First-principles data

Task: estimate the r²SCAN result for an O atom (bonded to 1 In and 3 Zn; to 2 In and 2 Zn without the defect; 3.30 Å from the defect) at an O vacancy with one H 2.5 Å away (charge -1; as H on metal; the missing O was bonded to 2 In, 1 Ga and 1 Zn; the metals nearest to the vacant site are In at 1.8 Å, In at 1.9 Å, In at 2.7 Å, In at 3.3 Å and Ga at 3.6 Å) in amorphous indium gallium zinc oxide with an atomic ratio of In:Ga:Zn = 5:1:3 (remark: not checked against measurements; a learned potential made the glass; it may ionize in a larger cell; metals trap two of the electrons, and in HSE06 such forms are almost never as stable as charge +1; without the cell's charged background, about 0.2 eV higher per unit of positive charge; with the core hole its sign may differ).
Answer: initial-state O 1s core-level binding energy shift relative to the O average in the defect-free film -0.21 eV and initial-state chemical shift of the O 1s XPS binding energy from the same atom's defect-free value -0.27 eV

Q: What does HSE06 on r²SCAN geometries give for an O atom (bonded to 3 In at 2.08 to 2.12 Å) in a-In-Zn-O (cation ratio In:Zn = 1:1) (defect-free, melt-quenched sample 5) (remark: such values missed their lab check; a learned potential made the glass)?
A: The nuclear quadrupole coupling constant C_Q of ¹⁷O is 6.55 MHz.

Q: What does transition-state theory on RPBE with r²SCAN+rVV10's prefactor give for a single Au adatom on Ag(110) (remark: the same calculation in r2SCAN+rVV10 missed its lab check on barriers)?
A: The jump rate per path in the next-easiest direction after the easiest at 25 °C is 2.3 s⁻¹, the jump rate per path in the next-easiest direction after the easiest at 100 °C is 580 s⁻¹, the jump rate per path in the next-easiest direction after the easiest at 250 °C is 310000 s⁻¹ and the jump rate per path in the next-easiest direction after the easiest at 400 °C is 1e+07 s⁻¹.

Task: estimate the r²SCAN molecular dynamics result for the recoil ejection of F from the surface of rearranged form of fluorinated wurtzite ZnO(10-10), with F (1.34 nm² slab at 0 K, F launched at 7.238 eV along the outward normal from 1.93 Å below the top atom, 3 bonds to substrate Zn, single run).
Answer: peak pull-back force F_max(F) 2.74 eV/Å, F height change z − z_0 at the peak restoring force 1.34 angstrom, exit angle relative to the surface normal as the fluorine breaks free 14 °, in-plane E_k of the F recoil as it escapes the surface 0.05 eV, instantaneous kinetic energy of the substrate atoms as the F breaks clear 0.24 eV and largest displacement of any substrate atom when the fluorine atom breaks free of the surface 0.34 angstrom

Task: estimate the r²SCAN result for polar orthorhombic (Pca21) HfO2 with La on 6.25% of the cation sites and compensating vacancies on 1.56% of the O sites, with the dopants filling adjacent cation planes in turn, normal to the polar phase's b axis (stress-free, Hf30La2O63 cell, uniform polarization reversal with the polar and spacer layers swapping roles) (remark: not checked against measurements).
Answer: relative energy of the reversed state (initial state = 0, dopants not redistributed) 15.5 meV per formula unit and spontaneous polarisation along c, taken as half the switched charge 46.3 μC cm⁻²

Task: estimate the r²SCAN+rVV10 result for the reaction AsH3(g) → AsH2* + H* (dissociative adsorption; AsH2 goes to the Ga atom and H to the N atom) at two bonded surface atoms (bare Ga and bare N) on clean (11-20) GaN (1.14 nm² surface cell) (remark: charges from the smooth valence density).
Answer: Q_Bader (gas-derived atoms, transition state) -0.03 e and summed Bader charge of the atoms from the gas phase in the adsorbed-product state 0.17 e

Q: What does harmonic transition-state theory on rev-vdW-DF2 give for the reaction Al(CH3CH(CH2)CH3)3* → Al(CH3CH(CH2)CH3)2* + CH3CH(CH2)CH3* on Al/Ni-terminated NiAl(110) precovered with 1.8 PF3 per nm² (1.64 nm² cell) (remark: this method missed its lab check on clean surfaces' barriers; the saddle has no imaginary mode on a rigid slab; may be too fast, as any rise to the separated fragments isn't counted)?
A: The log10 of the probability of reaction per impinging gas molecule at 300 °C, provided the layer does not block it is 0.0.

Task: estimate the PBEsol ΔSCF on r²SCAN+rVV10 geometries result for a C atom (in C7H9Mn; bonded to 3 H and C) of the adsorbed product of the step Si-H* + Mn(EtCp)2 → Si-Mn(EtCp)* + EtCpH on silicon (100) surface in the 2×1 reconstruction with one hydrogen atom bonded to each dimer atom (adsorbed at an areal density of 0.85/nm²) (remark: its lab check passed, but had no case like this; the product may have lower forms).
Answer: C 1s binding energy (referenced to the vacuum level of the adsorbate-free surface, calibrated to one measured line) 289.89 eV

Q: What does BEEF-vdW on rev-vdW-DF2 geometries give for an ordered monolayer of the phosphonic acid C8H19O3P (R-PO(OH)2 → RPO3H* + H*, R = octyl, H* on a surface anion) on pristine α-Al2O3(1-102) (remark: not checked against measurements; a small difference, which magnifies errors; at one density or more, protons moved, so the layer isn't quite the equation's product)?
A: The reaction energy ΔE_r per molecule inserted into the monolayer (from 2.74 to 4.11 molecules/nm², negative if downhill) is -3.6 eV.

Q: What does ωB97X-D3(BJ) give for the activated complex through which H2O oxidatively adds to Mo(C6H6)(CO)2 in the gas phase to yield MoH(C6H6)(OH)(CO)2 (on the singlet surface)?
A: The O-H distance (breaking bond) is 1.52 angstrom, the Mayer bond index of the breaking O···H bond is 0.26, the r_Mo–O (forming bond) is 2.16 angstrom, the Mayer's bond order for the nascent molybdenum-oxygen bond is 0.62, the r_Mo–H (forming bond) is 1.71 angstrom and the Mayer's bond order for the nascent molybdenum-hydrogen bond is 0.46.

Task: estimate the PBE0-D3(BJ)/SMD//B3LYP-D4 with 12 explicit outer waters result for the aqueous ligand substitution [Zr(OH)4(H2O)2] + C3H7NO3 → [Zr(C3H6NO3)(OH)3(H2O)2] + H2O (ligand, in any protonation state: L-serinate) (remark: not checked against measurements, and ωB97M-V/SMD's mean absolute error on binding constants is 2.5 log units).
Answer: log_10 K (25 °C) 1.8

Q: What does RPBE on r²SCAN geometries give for interstitial Ga in Ti2N [P42/mnm] (remark: not checked against measurements)?
A: The heat of solution of Ga from bulk gallium is 3.87 eV.

Task: estimate the RPBE on r²SCAN geometries result for gallium diffusing by the vacancy mechanism in Ti2CN [I4_1/amd] (ordered alloy, substitutional on the Ti site, paired with a Ti vacancy) (remark: the same calculation in r2SCAN missed its lab check).
Answer: extrinsic diffusion activation energy (fixed vacancy concentration) 3.72 eV

Q: What does r²SCAN+rVV10 give for rock salt-type GaN:Mg,Sn (12.5% Mg, 12.5% Sn, relative to all cations) (0 GPa, Ga36Mg6Sn6N48 quasirandom supercell, single configuration)?
A: The effective CN of Ga is 5.9, the average bond length l_av of Ga is 2.117 angstrom, the effective CN of Sn is 6.0, the average bond length l_av of Sn is 2.159 angstrom, the effective CN of Mg is 5.9 and the average bond length l_av of Mg is 2.199 angstrom.

Task: estimate the r²SCAN result for the recoil ejection of HfF5 from the surface of rearranged form of amorphous HfO2 with F, then modified (added HF: 1.7 per nm²) (whole-group outward normal kick of HfF5 (shared ligands counted), surface bonds 1 Hf-O + 4 F-Hf, Hf depth 1.84 Å below the highest atom, 1.19 nm² cell at 0 K) (remark: a learned potential made the glass).
Answer: Hf–O bond length to the surface before the recoil 1.95 angstrom, average F-Hf bond length to the surface before the kick 2.15 angstrom, mean internal Hf-F bond length of the group before the kick 2.05 angstrom, initial net Bader charge of the group -0.95 e, pre-kick Bader charge of the kicked Hf 2.71 e and avg. Bader charge (bonded Hf neighbors, pre-kick) 2.68 e

Task: estimate the r²SCAN result for a Si vacancy with added H near the interface of SiO2 on Si0.75Ge0.25(001) strained to Si (distance from interface 1 into the Si0.75Ge0.25: 3.5 Å) (remark: one site in one model; the defect moves or rebonds away from this site; this method missed its lab check).
Answer: equilibrium Si-H bond length, charge state -1 1.503 angstrom, silicon–hydrogen harmonic stretching wavenumber, charge state -1 2028 cm-1, Si-H stretching-mode wavenumber including anharmonicity, charge state -1 1934 cm-1, harmonic Si–D stretching frequency, charge state -1 1459 cm-1 and anharmonic stretch wavenumber of the Si-D bond, charge -1 1411 cm-1

Task: estimate the PBEsol on rescaled r²SCAN geometries result for the V_Si–Cl complex in TiSi2 [Cmcm] (energetically preferred site on the silicon sublattice, chlorine adjacent to 4 Ti and 8 Si) (remark: not checked against measurements; includes the vacancy's move to another kind of site).
Answer: ZPE-uncorrected E_bind(Cl_i–vacancy) with attraction taken as positive 4.47 eV and trapping energy of interstitial chlorine at the vacancy (positive if trapping is favourable, including r2SCAN zero-point energy) 4.51 eV

Q: What does r²SCAN+rVV10 give for a Cu adatom on Re(0001)?
A: The shortest distance to an Re atom at the transition state of the lowest-barrier hop is 2.47 angstrom, the height above the topmost atom of the clean surface at the saddle point of the lowest-barrier hop is 2.03 angstrom, the Bader charge at the saddle point of the lowest-barrier hop is 0.00 e and the absolute Hirshfeld spin moment of the adatom at the saddle point of the easiest hop is 0.00 μB.

Q: What does r²SCAN on HSE06 geometries give for a boron-site vacancy paired with substitutional silicon on the boron site in BN [F-43m] (charge -1, spin 1/2, about Cs symmetry, nucleus: B with 4 N at 1.52 to 1.58 Å, 1.52 Å from the atom with the most spin, mean of 2 alike) (remark: in a test radical the isotropic part was over 25% off the all-electron value)?
A: The isotropic component of the boron-11 hyperfine interaction is -23.1 MHz and the b(¹¹B) (A∥ = a + 2b) is 2.81 MHz.

Q: What does rev-vdW-DF2 give for the reaction Cu(acac)2(g) + H2(g) → Cu(s) + 2 Hacac(g) (Hacac: acetylacetone (enol), acac: acetylacetonate) (remark: this method missed its lab check, putting depositions too far uphill)?
A: The electronic reaction energy ΔE_r is -1.27 eV, the Gibbs free energy change at 200 °C for gaseous reactants and products each at 1 bar is -1.31 eV, the Gibbs free energy change at 300 °C for gaseous reactants and products each at 1 bar is -1.34 eV and the Gibbs free energy change at 400 °C for gaseous reactants and products each at 1 bar is -1.37 eV.

Task: estimate the r²SCAN-D4//ωB97X-D3(BJ) result for the homogeneous gas-phase silylation step BBr3 + Si2Cl6 → BBr2SiCl3 + SiBrCl3 (remark: not checked against measurements).
Answer: molar reaction enthalpy Δ_rH at T = 298 K -8.3 kJ mol⁻¹

Q: What does r²SCAN+rVV10 give for polar orthorhombic (Pca21) ZrO2 with Lu on 6.25% of the cation sites and compensating vacancies on 1.56% of the O sites ((111) film at +2% biaxial strain, one quasi-random Zr30Lu2O63 cell)?
A: The average bond length l_av of Lu is 2.232 angstrom.

Task: estimate the r²SCAN with HSE06 band edges result for Ge on Al's site in InAlP2 [P-4m2] (in the growth that favours it most, with chemical potentials relative to the elements of 0 eV for Ge and -1.45 eV for Al) (remark: not checked against measurements).
Answer: E_form at the VBM (q = +1) -0.83 eV and E_form at the VBM (q = -1) 3.11 eV

Task: estimate the HISS result for amorphous In-Ga-O (In:Ga = 1:2) containing one interstitial H2 molecule (remark: a learned potential made the glass; not checked against measurements).
Answer: standard deviation across sites adjoining voids of the lowest barrier height ΔE‡ for one-step relocation of H2 (net charge 0) 0.50 eV

Q: What does LAK on r²SCAN geometries give for a Zn atom (bonded to 4 O; 2.81 Å from the defect) at interstitial H (charge -1; as a hydroxyl; nearest metals In at 2.7 Å, Zn at 2.7 Å, Ga at 2.8 Å, Zn at 2.8 Å and Zn at 3.3 Å) in amorphous indium gallium zinc oxide with an atomic ratio of In:Ga:Zn = 5:1:6 (remark: such values missed their lab check; a learned potential made the glass; it may ionize in a larger cell; metals trap two of the electrons, and in HSE06 such forms are almost never as stable as charge +1)?
A: The C_Q(⁶⁷Zn) is 19.0 MHz.

Q: What does ωB97X-D3(BJ) give for the homogeneous gas-phase silylation step PtCl2(CO)2 + Si2Cl6 → Pt(SiCl3)Cl(CO)2 + SiCl4?
A: The S(products) − S(reactants) at 298 K and 1 bar is -8.4 J/(mol K) and the ZPE contribution to the enthalpy of reaction is -0.2 kJ mol⁻¹.

Task: estimate the rev-vdW-DF2 result for the band of the bend of NH bonded to three Al (the highest in wavenumber of 3 such; one mode per cell) at the reacting site after the step N-H* + N-Hf(NH2)3* → (N)2Hf(NH2)2* + NH3 (earlier: HfCl4 binds at N-H and loses Cl as HCl, then NH3 replaces the grafted group's Cl with NH2, releasing HCl (three times)) on AlN(10-10), with one NH2 on each top Al and one H on each top N (0.9 nm² cell) (remark: not checked against measurements; the product may have lower forms).
Answer: infrared intensity per cell for polarization perpendicular to the surface 0.0 km/mol

Task: estimate the r²SCAN+rVV10 on rev-vdW-DF2 geometries result for an ordered monolayer of the alcohol C12H26O (R-OH → RO* + ½ H2, R = dodecyl) on adsorbate-free Pt(111) surface (5 molecules/nm², 1 per cell) (remark: not checked against measurements).
Answer: reaction energy per molecule relative to the uncoated surface and gas-phase molecules (negative = favorable) -0.64 eV and substrate workfunction (WF) before SAM deposition 5.84 eV

Q: What does RPBE//rev-vdW-DF2 give for the dissociation of adsorbed CH3OH into adsorbed CH2OH and H on O-precovered Mo(110) (8.0 O atoms per nm²) (1.12 nm² surface supercell) (remark: any barrier to entering the layer is left out)?
A: The transition-state energy referenced to the vapour-phase reactant is 1.23 eV.

Q: What does r²SCAN+rVV10 give for a free-standing (100) film of 6 cation layers cut from polar orthorhombic (Pca21) HfO2 (polar axis c, 1×2 cell, bare, doped with 1 Ca for Hf and 1 O vacancy per 51 Å² cell, dopants in the second cation layer) (remark: not checked against measurements; includes a move of the O vacancy to the surface; the k-mesh can miss a band edge)?
A: The ionisation energy I for the face near the dopant sites is 7.52 eV, the ionization potential on the side away from the dopants is 7.67 eV, the electron affinity of the surface near the dopants is 3.21 eV, the electron affinity (EA) at the face farther from the dopants is 3.36 eV and the theoretical bandgap energy (counting any surface states) is 4.31 eV.

Task: estimate the RPBE result for Ca at the coincidence interface of Cu(111) with N-terminated TiN(111) (one solute atom per 0.66 nm², matched at 4:3 surface cells, rotated by 30°, TiN strained by -2.4% and -2.4%) (remark: the same calculation in r2SCAN missed its lab check; an idealized interface, with no sites tried inside the TiN; may depend strongly on the coverage; the two sides sheared, so it depends on the coverage).
Answer: ΔW_sep per solute atom (Rice-Wang), solute on the Cu fracture surface, negative for embrittlement 0.13 eV

Q: What does PBEsol + Kubo-Greenwood give for Ir72Ta18N10 in amorphous form (prepared by melt quenching, static atoms) (remark: the same calculation in r2SCAN missed its lab check on glasses; a learned potential made the glass)?
A: The residual dc resistivity is 129 μΩ-cm.